HSE06 gives a tungsten-on-hafnium substitution in ferroelectric orthorhombic hafnium oxide (charge 0, spin 1, about C1 symmetry, nucleus: W with 7 O at 2.04 to 2.25 Å, part of the defect and with the most spin) (remark: transition-metal guests' couplings missed their lab check; much of the isotropic part may be the PAW potential's error; the PAW potential made test molecules' isotropic parts too large; the electron may be partly the host's own; the orbital term is left out, and may be large; the isotropic part lacks core polarization; in a test radical the isotropic part was over 25% off the all-electron value) a principal ¹⁸³W hyperfine value (smallest in size) of -166 MHz, a principal ¹⁸³W hyperfine value (middle in size) of -191 MHz and a principal ¹⁸³W hyperfine value (largest in size) of -195 MHz.